compound & case & functional & remark & ΔH$_{r}$ at 298 K [eV] \\
\hline
reaction Co(acac)3(g) + Al(CH3CH(CH2)CH3)3(g) → CoAl(s) + 3 CH3C(CH2)CH3(g) + 3 CH3CCH(g) + 6 CO(g) + 6 H2(g) & acac: acetylacetonate & ωB97M-V with measured sublimation enthalpies and rev-vdW-DF2's formation energy of the solid & this method missed its lab check & 12.03 \\